First-principles data

Within r2SCAN (VASP), Al-site Mg at the (111) ISF in AlN (aluminium nitride) (F4̄3m, #216) (charge q = -1, vs. the same site in the bulk on the polar fault's lower-energy side) (remark: not checked against measurements; uncertain by about 0.02 eV from the potential step across the fault) is found to have an E_seg (hexagonal stacking, 0.3 Å from the fault midplane toward the cation face) of 0.255 eV, a site energy E_site in hexagonal (ABA) stacking at a distance of 2.2 Å from the central plane of the fault in the anion-face direction of 0.053 eV, a site energy at 2.8 Å from the fault center toward the cation face (cubic stacking) of 0.438 eV, a segregation energy E_seg (negative if favorable) in locally cubic stacking, 4.7 Å from the fault center on the anion-face side of -0.022 eV and a segregation energy E_seg (negative if favorable) in locally cubic stacking, 12.3 Å from the fault center on the anion-face side of 0.001 eV.